crystal & space group & case & theory & remark & result & experimental value \\
\hline
Ba2WO3F4 & Cc & O vacancy, site 4a at 0.06 0.41 0.18 & r2SCAN with HSE06 band edges & further charges may be stable & transition level above valence band (+2/+1) 3.66 eV; transition level below conduction band (+2/+1) 1.63 eV; transition level above valence band (+1/0) 4.74 eV; transition level below conduction band (+1/0) 0.56 eV & - \\
baddeleyite-type hafnium dioxide & - & In–La defect pair (In_{Hf}–La_{Hf}) & r²SCAN & the host may rearrange around In_Hf–La_Hf(+1); a lower state of In_Hf–La_Hf(+1) may be missing; the host may rearrange around In_Hf–La_Hf(0) & transition level above valence band (+1/0) -0.56 eV & - \\
SrCu2O2 & I4_1/amd & vacancy on the Cu sublattice (V_{Cu}) & r2SCAN with HSE06 band edges & further charges may be stable & transition level above valence band (0/-1) 0.48 eV; transition level below conduction band (0/-1) 2.71 eV & - \\
β-zinc(II) oxalate & - & N replacing O (N_{O}), site 4e at 0.2 0.2 0.82 & HSE & further charges may be stable & transition level above valence band (0/-1) 1.65 eV; transition level below conduction band (0/-1) 3.54 eV & - \\
alpha-Al2O3 & R-3c & vacancy of Al next to interstitial H & HSE & the host may rearrange around v_Al–H_i(+2); the host may rearrange around v_Al–H_i(+1) & transition level above valence band (+2/+1) 0.70 eV; transition level below conduction band (+2/+1) 7.40 eV & - \\
Ag2HgSnSe4 & Pmn2_1 & vacancy on the Hg sublattice (V_{Hg}) & r2SCAN+rVV10 with HSE06 band edges & - & transition level above valence band (0/-1) 0.17 eV; transition level below conduction band (0/-1) 0.26 eV; transition level above valence band (-1/-2) 0.21 eV; transition level below conduction band (-1/-2) 0.22 eV & - \\
Na3NdSc2Te6 & C2/m & F replacing Te (F_{Te}), site 8j at 0.25 0.18 0.27 & HSE & 4f levels left out & transition level above valence band (+1/0) 1.49 eV; transition level below conduction band (+1/0) 0.03 eV & - \\
diamond cubic Si & Fd-3m & Au on Si's site next to interstitial Si & r²SCAN & Au_Si–Si_i(+1) has rearranged away from the named sites & transition level above valence band (+1/-1) 0.69 eV & - \\
La3YO6 & R-3 & interstitial H & DD-RSH-CAM & - & transition level above valence band (+1/-1) 4.41 eV; transition level below conduction band (+1/-1) 2.29 eV & - \\
SnPO3F (stannous monofluorophosphate) & P2_1/c & vacancy on the O sublattice (V_{O}), site 4e at 0.24 0.58 0.98 & HSE & further charges may be stable & transition level above valence band (+2/0) 1.60 eV; transition level below conduction band (+2/0) 2.86 eV & - \\
rutile SnO2 & P42/mnm & Ga on Sn's site next to a vacancy of O & r²SCAN & at or just beyond a band edge in HSE06 & transition level above valence band (+1/0) 1.88 eV & - \\
SrCaSi & Pnma & Li replacing Sr (Li_{Sr}) & HSE & - & transition level above valence band (0/-1) 0.01 eV; transition level below conduction band (0/-1) 0.84 eV & - \\
cubic scandium(III) oxide & Ia-3 & Al–vacancy defect pair (Al_{Sc}–V_{O}) & r²SCAN & - & transition level above valence band (+2/+1) 3.01 eV; transition level above valence band (+1/0) 3.65 eV; transition level above valence band (0/-1) 4.57 eV & - \\
AgNiSbS3 & P2_12_12_1 & Ni on the Ag site (Ni_{Ag}) & HSE & - & transition level above valence band (+1/0) 0.89 eV; transition level below conduction band (+1/0) 0.83 eV & - \\
FeSe2 & Pa-3 & As on Se's site & r2SCAN with HSE06 band edges & - & transition level above valence band (0/-1) 1.48 eV; transition level below conduction band (0/-1) 0.10 eV & - \\
Mg2Mo3O8 & P63mc & Mg vacancy, site 2b at 1/3 2/3 0 & r2SCAN with HSE06 band edges & - & transition level above valence band (-1/-2) 0.91 eV; transition level below conduction band (-1/-2) 1.00 eV & - \\
Ba2MgBi2 & Cmc2_1 & Ba self-interstitial (Ba_{i}) & r2SCAN+rVV10 with HSE06 band edges & further charges may be stable & transition level above valence band (+2/+1) 0.92 eV; transition level below conduction band (+2/+1) 0.03 eV; transition level above valence band (+1/0) 0.94 eV; transition level below conduction band (+1/0) 0.01 eV & - \\
C4H2Cl2N4O2 & C2/c & vacancy on the N sublattice (V_{N}), site 8f at 0.15 0.16 0.02 & HSE & further charges may be stable & transition level above valence band (+1/0) 2.46 eV; transition level below conduction band (+1/0) 1.04 eV; transition level above valence band (0/-1) 2.83 eV; transition level below conduction band (0/-1) 0.67 eV & - \\
La3BeAlS7 & P6_3 & vacancy on the S sublattice (V_{S}), site 6c at 0.11 0.59 0.28 & HSE & further charges may be stable & transition level above valence band (+2/+1) 2.32 eV; transition level below conduction band (+2/+1) 0.68 eV; transition level above valence band (+1/0) 2.70 eV; transition level below conduction band (+1/0) 0.30 eV & - \\
Ga2Te3 & Cc & Zn on Ga's site, site 4a at 0 0.09 0 & HSE & - & transition level above valence band (0/-1) 0.03 eV; transition level below conduction band (0/-1) 1.32 eV & - \\
orthorhombic yttrium monoaluminate & - & F replacing O (F_{O}), site 8d at 0.21 0.54 0.71 & r2SCAN with HSE06 band edges & - & transition level above valence band (+1/0) 6.50 eV; transition level below conduction band (+1/0) 0.86 eV & - \\
HfZrO4 (hafnium zirconate) & Pc & Sc–vacancy defect pair (Sc_{Hf}–V_{O}), an ordered alloy & PBE0 & - & transition level above valence band (+2/+1) 0.80 eV; transition level above valence band (+1/0) 4.46 eV; transition level above valence band (0/-1) 4.66 eV; transition level above valence band (-1/-2) 5.71 eV; transition level above valence band (-2/-3) 5.76 eV & - \\
quartz (silicon(IV) oxide) & P3_221 & C–Cu defect pair (C_{O}–Cu_{i}) & HSE & the host may rearrange around C_O–Cu_i(-3); C_O–Cu_i(-3) may not be converged & transition level above valence band (-1/-3) 7.47 eV; transition level below conduction band (-1/-3) 0.31 eV & - \\
C20H14O2 & P-1 & S on O's site & r2SCAN+rVV10 with HSE06 band edges & - & transition level above valence band (+1/0) 0.40 eV; transition level below conduction band (+1/0) 3.18 eV & - \\
Ga2SiSe & I-42d & Si on the Ga site (Si_{Ga}) & DD-RSH-CAM & - & transition level above valence band (+1/0) 1.61 eV; transition level below conduction band (+1/0) 0.21 eV; transition level above valence band (0/-1) 1.71 eV; transition level below conduction band (0/-1) 0.12 eV & - \\
Sr2BiScO6 & P2_1/c & vacancy on the O sublattice (V_{O}), site 4e at 0.25 0.71 0.04 & r2SCAN with HSE06 band edges & further charges may be stable & transition level above valence band (+2/+1) 1.92 eV; transition level below conduction band (+2/+1) 1.79 eV; transition level above valence band (+1/0) 1.97 eV; transition level below conduction band (+1/0) 1.74 eV & - \\
Sr2In2O5 & C2/m & Cl replacing O (Cl_{O}), site 2a at 0 0 0 & HSE & - & transition level above valence band (+1/0) 3.01 eV; transition level below conduction band (+1/0) 0.02 eV & - \\
2H-molybdenum(IV) sulfide & - & Li at an interstitial site (Li_{i}) & DD-RSH-CAM & - & transition level above valence band (+1/0) 1.38 eV; transition level below conduction band (+1/0) 0.09 eV & - \\
Zn3TeS2 & Cc & S on the Zn site (S_{Zn}), site 4a at 0.04 0.4 0.03 & r2SCAN with HSE06 band edges & - & transition level above valence band (+1/0) 0.54 eV; transition level below conduction band (+1/0) 2.04 eV; transition level above valence band (-1/-2) 1.66 eV; transition level below conduction band (-1/-2) 0.91 eV & - \\
α-molybdic oxide & Pnma & O self-interstitial (O_{i}) & HSE & - & transition level above valence band (+2/+1) 0.15 eV; transition level below conduction band (+2/+1) 3.39 eV; transition level above valence band (+1/0) 1.84 eV; transition level below conduction band (+1/0) 1.70 eV; transition level above valence band (0/-2) 3.13 eV; transition level below conduction band (0/-2) 0.41 eV & - \\
wurtzite gallium monoarsenide & - & Sn replacing Ga (Sn_{Ga}) & HSE & - & transition level above valence band (+1/0) 1.34 eV; transition level below conduction band (+1/0) 0.00 eV & GaAs (F-43m): defect level below the conduction band = 5.8 meV (for Sn, donor, Ga site), defect level below the conduction band = 0.006 eV (for Sn, shallow donor) \\
Zn2TeSe & Cm & vacancy on the Te sublattice (V_{Te}), site 2a at 0.68 0 0.54 & DD-RSH-CAM & further charges may be stable & transition level above valence band (+2/0) 1.21 eV; transition level below conduction band (+2/0) 1.39 eV; transition level above valence band (0/-2) 2.09 eV; transition level below conduction band (0/-2) 0.50 eV & - \\